F6PbU (Cmme) was studied in r2SCAN+U, where its electrons per atom (filled shells, Pb 6s) equals 1.9, its band centre from the valence band top (filled shells, Pb 6s) equals -6.41 eV, its electrons per atom (filled shells, Pb 6p) equals 0.6, its band centre from the valence band top (filled shells, Pb 6p) equals -5.63 eV, its electrons per atom (filled shells, U 6d) equals 1.2 and its band centre from the valence band top (filled shells, U 6d) equals -5.72 eV.

Al2AmTe4 (P4/nbm) was studied in r2SCAN+rVV10, where its electrons per atom (filled shells, Te 5p) equals 4.4 and its band centre from the valence band top (filled shells, Te 5p) equals -3.36 eV.

BeH4Li2 (I-42m) was studied in r2SCAN, where its electrons per atom (filled shells, H 1s) equals 1.2 and its band centre from the valence band top (filled shells, H 1s) equals -2.18 eV.

Within r2SCAN, BiTi4Zn (Cmmm) is found to have an electrons per atom (filled shells, Bi 6p) of 3.8 and a band centre from the Fermi level (filled shells, Bi 6p) of -3.96 eV.

Ge2La5Te2 (Cmce) was studied in r2SCAN+rVV10, where its electrons per atom (filled shells, La 5d) equals 2.2, its band centre from the Fermi level (filled shells, La 5d) equals -2.08 eV, its electrons per atom (filled shells, La 4f) equals 0.1, its band centre from the Fermi level (filled shells, La 4f) equals -1.70 eV, its electrons per atom (filled shells, Ge 4s) equals 1.3 and its band centre from the Fermi level (filled shells, Ge 4s) equals -7.92 eV.

Within r2SCAN+rVV10, C20H24 (R-3) is found to have an electrons per atom (filled shells, C 2p) of 3.2, a band centre from the valence band top (filled shells, C 2p) of -4.13 eV, an electrons per atom (filled shells, H 1s) of 0.7 and a band centre from the valence band top (filled shells, H 1s) of -4.72 eV.

Br3CaSbYb2 (P4/mmm) was studied in r2SCAN+rVV10, where its electrons per atom (filled shells, Sb 5p) equals 4.3, its band centre from the valence band top (filled shells, Sb 5p) equals -2.72 eV, its electrons per atom (filled shells, Br 4p) equals 5.4 and its band centre from the valence band top (filled shells, Br 4p) equals -5.58 eV.

Within r2SCAN+rVV10, CHN5O3 (Cc) is found to have an electrons per atom (filled shells, O 2p) of 4.4 and a band centre from the valence band top (filled shells, O 2p) of -2.86 eV.

AgIrO6Pb2 (R3) was studied in r2SCAN, where its electrons per atom (filled shells, Ag 4d) equals 9.8, its band centre from the Fermi level (filled shells, Ag 4d) equals -2.59 eV, its electrons per atom (filled shells, Pb 6s) equals 1.6, its band centre from the Fermi level (filled shells, Pb 6s) equals -6.61 eV, its electrons per atom (filled shells, Pb 6p) equals 0.9 and its band centre from the Fermi level (filled shells, Pb 6p) equals -4.34 eV.

Within r2SCAN, Au5BiGa (P4/mmm) is found to have an electrons per atom (filled shells, Bi 6s) of 1.9, a band centre from the Fermi level (filled shells, Bi 6s) of -11.08 eV, an electrons per atom (filled shells, Bi 6p) of 3.2 and a band centre from the Fermi level (filled shells, Bi 6p) of -3.41 eV.

Within r2SCAN, Al2GaGe2PtSc3 (Amm2) is found to have an electrons per atom (filled shells, Ga 4p) of 2.4, a band centre from the Fermi level (filled shells, Ga 4p) of -4.26 eV, an electrons per atom (filled shells, Al 3p) of 2.3, a band centre from the Fermi level (filled shells, Al 3p) of -4.46 eV, an electrons per atom (filled shells, Ge 4s) of 1.3 and a band centre from the Fermi level (filled shells, Ge 4s) of -9.63 eV.

Within r2SCAN, Ti2MnIr2CuAl2 (P-4m2) is found to have an electrons per atom (filled shells, Ti 3d) of 2.9, a band centre from the Fermi level (filled shells, Ti 3d) of -2.60 eV, an electrons per atom (filled shells, Mn 3d) of 6.1, a band centre from the Fermi level (filled shells, Mn 3d) of -1.26 eV, an electrons per atom (filled shells, Ir 5d) of 8.1 and a band centre from the Fermi level (filled shells, Ir 5d) of -3.60 eV.

Within r2SCAN+rVV10, AgBiSe4Sn2 (P2/m) is found to have an electrons per atom (filled shells, Ag 4d) of 9.9, a band centre from the Fermi level (filled shells, Ag 4d) of -3.78 eV, an electrons per atom (filled shells, Bi 6s) of 1.9, a band centre from the Fermi level (filled shells, Bi 6s) of -11.23 eV, an electrons per atom (filled shells, Bi 6p) of 2.4 and an electrons per atom (filled shells, Sn 5s) of 1.9.

Within r2SCAN+rVV10, BiSn (C2/m) is found to have an electrons per atom (filled shells, Bi 6p) of 3.1 and a band centre from the Fermi level (filled shells, Bi 6p) of -2.80 eV.

C15H13CdN3O5S (P-1) was studied in r2SCAN+rVV10, where its electrons per atom (filled shells, N 2p) equals 3.6, its band centre from the valence band top (filled shells, N 2p) equals -4.08 eV, its electrons per atom (filled shells, H 1s) equals 0.6, its band centre from the valence band top (filled shells, H 1s) equals -5.81 eV, its electrons per atom (filled shells, Cd 4d) equals 10 and its band centre from the valence band top (filled shells, Cd 4d) equals -6.30 eV.

Er2LaRb3Te6 (C2/m) was studied in r2SCAN+rVV10, where its electrons per atom (filled shells, Rb 4p) equals 6.0, its band centre from the valence band top (filled shells, Rb 4p) equals -11.07 eV, its electrons per atom (filled shells, La 5d) equals 1.8, its electrons per atom (filled shells, La 4f) equals 0.2, its band centre from the valence band top (filled shells, La 4f) equals -0.92 eV and its electrons per atom (filled shells, Er 5d) equals 1.8.

SnZr5 (P-62m) was studied in r2SCAN, where its electrons per atom (filled shells, Zr 4d) equals 3.1, its band centre from the Fermi level (filled shells, Zr 4d) equals -1.54 eV, its electrons per atom (filled shells, Sn 5s) equals 1.3, its band centre from the Fermi level (filled shells, Sn 5s) equals -8.19 eV, its electrons per atom (filled shells, Sn 5p) equals 3.0 and its band centre from the Fermi level (filled shells, Sn 5p) equals -3.06 eV.

Within r2SCAN, Sm2Mn3Sb4S12 (P-1) is found to have an electrons per atom (filled shells, Sm 5d) of 1.8, an electrons per atom (filled shells, Mn 3d) of 5.3, a band centre from the valence band top (filled shells, Mn 3d) of -2.85 eV, an electrons per atom (filled shells, Sb 5s) of 1.9, a band centre from the valence band top (filled shells, Sb 5s) of -8.47 eV and an electrons per atom (filled shells, Sb 5p) of 2.3.

Cs2ORb (C2/m) was studied in r2SCAN+rVV10, where its electrons per atom (filled shells, Cs 5p) equals 5.9, its band centre from the Fermi level (filled shells, Cs 5p) equals -10.21 eV, its electrons per atom (filled shells, Rb 4p) equals 5.9, its band centre from the Fermi level (filled shells, Rb 4p) equals -12.73 eV, its electrons per atom (filled shells, O 2p) equals 5.4 and its band centre from the Fermi level (filled shells, O 2p) equals -1.83 eV.

Within r2SCAN, PoTi (P63/mmc) is found to have an electrons per atom (filled shells, Ti 3d) of 2.9, a band centre from the Fermi level (filled shells, Ti 3d) of -1.22 eV, an electrons per atom (filled shells, Po 6p) of 4.6 and a band centre from the Fermi level (filled shells, Po 6p) of -3.57 eV.

BaPt3Ag2 (P6/mmm) was studied in r2SCAN, where its electrons per atom (filled shells, Ba 5p) equals 6.0, its band centre from the Fermi level (filled shells, Ba 5p) equals -13.23 eV, its electrons per atom (filled shells, Pt 5d) equals 9.2, its band centre from the Fermi level (filled shells, Pt 5d) equals -2.52 eV, its electrons per atom (filled shells, Ag 4d) equals 9.8 and its band centre from the Fermi level (filled shells, Ag 4d) equals -4.74 eV.

Pd5Pt6Zr (Immm) was studied in r2SCAN, where its electrons per atom (filled shells, Zr 4d) equals 2.8, its band centre from the Fermi level (filled shells, Zr 4d) equals -3.48 eV, its electrons per atom (filled shells, Pd 4d) equals 9.3, its band centre from the Fermi level (filled shells, Pd 4d) equals -2.74 eV, its electrons per atom (filled shells, Pt 5d) equals 9.0 and its band centre from the Fermi level (filled shells, Pt 5d) equals -3.15 eV.

AuBaBi2Pd (P21/m) was studied in r2SCAN+rVV10, where its electrons per atom (filled shells, Bi 6s) equals 1.8, its band centre from the Fermi level (filled shells, Bi 6s) equals -11.07 eV, its electrons per atom (filled shells, Bi 6p) equals 3.7 and its band centre from the Fermi level (filled shells, Bi 6p) equals -2.95 eV.

PSbSr3 (Pnma) was studied in r2SCAN+rVV10, where its electrons per atom (filled shells, Sb 5s) equals 1.8, its band centre from the valence band top (filled shells, Sb 5s) equals -7.75 eV, its electrons per atom (filled shells, Sb 5p) equals 4.9, its band centre from the valence band top (filled shells, Sb 5p) equals -0.84 eV, its electrons per atom (filled shells, P 3p) equals 5.0 and its band centre from the valence band top (filled shells, P 3p) equals -0.92 eV.

As2MnPd (Pmn21) was studied in r2SCAN, where its electrons per atom (filled shells, Mn 3d) equals 5.5, its band centre from the Fermi level (filled shells, Mn 3d) equals -3.31 eV, its electrons per atom (filled shells, Pd 4d) equals 9.2, its band centre from the Fermi level (filled shells, Pd 4d) equals -3.82 eV, its electrons per atom (filled shells, As 4s) equals 1.7 and its band centre from the Fermi level (filled shells, As 4s) equals -11.39 eV.

Within r2SCAN+rVV10, AuS3SeSn2 (R-3m) is found to have an electrons per atom (filled shells, Au 5d) of 9.6, a band centre from the valence band top (filled shells, Au 5d) of -3.64 eV, an electrons per atom (filled shells, Sn 5s) of 1.4, a band centre from the valence band top (filled shells, Sn 5s) of -7.34 eV, an electrons per atom (filled shells, Sn 5p) of 1.9 and an electrons per atom (filled shells, Se 4p) of 4.5.

Al2GeTi6 (P-62m) was studied in r2SCAN, where its electrons per atom (filled shells, Ge 4p) equals 3.3 and its band centre from the Fermi level (filled shells, Ge 4p) equals -3.07 eV.

Within r2SCAN, Ce6PS2Se3 (C2/m) is found to have an electrons per atom (filled shells, Ce 5d) of 2.0, an electrons per atom (filled shells, Ce 4f) of 1.2, a band centre from the Fermi level (filled shells, Ce 4f) of -0.58 eV, an electrons per atom (filled shells, P 3p) of 3.7, a band centre from the Fermi level (filled shells, P 3p) of -2.92 eV and an electrons per atom (filled shells, Se 4p) of 4.5.

Within r2SCAN, ordered NiGa0.75Al0.25 (R3) is found to have an electrons per atom (filled shells, Ni 3d) of 8.9, a band centre from the Fermi level (filled shells, Ni 3d) of -1.97 eV, an electrons per atom (filled shells, Ga 4s) of 1.1, a band centre from the Fermi level (filled shells, Ga 4s) of -7.08 eV, an electrons per atom (filled shells, Ga 4p) of 2.4 and a band centre from the Fermi level (filled shells, Ga 4p) of -4.18 eV.

Within r2SCAN, AlNi2Pd8 (C2/m) is found to have an electrons per atom (filled shells, Ni 3d) of 8.6, a band centre from the Fermi level (filled shells, Ni 3d) of -2.21 eV, an electrons per atom (filled shells, Pd 4d) of 9.3, a band centre from the Fermi level (filled shells, Pd 4d) of -2.82 eV, an electrons per atom (filled shells, Al 3p) of 2.0 and a band centre from the Fermi level (filled shells, Al 3p) of -3.92 eV.

CrNa4S8Y3 (R-3m) was studied in r2SCAN, where its electrons per atom (filled shells, Y 4d) equals 1.8, its electrons per atom (filled shells, Cr 3d) equals 4.6, its band centre from the valence band top (filled shells, Cr 3d) equals -1.69 eV, its electrons per atom (filled shells, S 3p) equals 4.9 and its band centre from the valence band top (filled shells, S 3p) equals -1.72 eV.

Cu2(AsO4)Cl (P21/m) was studied in r2SCAN+U, where its electrons per atom (filled shells, Cu 3d) equals 9.2, its band centre from the valence band top (filled shells, Cu 3d) equals -3.44 eV, its electrons per atom (filled shells, As 4s) equals 0.5, its band centre from the valence band top (filled shells, As 4s) equals -9.04 eV, its electrons per atom (filled shells, As 4p) equals 1.2 and its band centre from the valence band top (filled shells, As 4p) equals -5.01 eV.